Calculated properties

Calculations on a H–vacancy defect pair (H_i–Va_Zr) in baddeleyite (zirconium(IV) oxide) with r2SCAN (remark: the host may rearrange around v_Zr–H_i(-5); v_Zr–H_i(-5) may not be converged; at or just beyond a band edge in HSE06) yield a (5-/3-) transition level above the valence band of 4.45 eV.
Calculations on an interstitial H atom (H_i) in monoclinic CdCu2S3SeSi (Cm) (in the growth environment that most promotes this defect) with r²SCAN with HSE06 band edges (remark: further charges may be stable) yield a formation energy at the VBM for charge state +1 of 0.81 eV and a formation energy at the VBM for charge state -1 of 3.10 eV.
With HSE06, we obtain for Fe diffusing interstitially in bulk 2H-moly disulfide (P63/mmc) (q = +1, unpaired electrons: 3) a migration barrier in the (0 0 1) plane of 0.39 eV.
Calculations on a Si dopant on an Al site (SiAl) in orthorhombic AlAuTe2 (Ibam) with r²SCAN+rVV10 with HSE06 band edges yield a 300 K emission peak width (FWHM) for capture of a VBM hole by the 0 charge state of 0.27 eV.
With r²SCAN+rVV10, we obtain for the (1 0 1) orthorhombic Bi2Cs2MnS5 surface (Pnma) (S-terminated, with Mn beneath) a theoretical band gap energy at the crystal face of 1.55 eV.
Calculations on a random alloy of Sr2Cu0.75Pd0.25O3 (Immm) with HSE06 yield a theoretical band gap of 2.78 eV.
Calculations on N on O's site in Hf7ZrO16 (P-1) (site 2i at 0.39 0.85 0.98) with r²SCAN with HSE06 band edges (remark: further charges may be stable) yield a (-/0) acceptor level above the valence band of 1.47 eV and a (-/0) acceptor level below the conduction band of 4.12 eV.
Calculations on an interstitial H atom (H_i) in orthorhombic GeO8Y4 (Pnma) with r²SCAN with HSE06 band edges yield a (-/+) transition level above the valence band of 2.99 eV and a (-/+) transition level below the conduction band of 2.01 eV.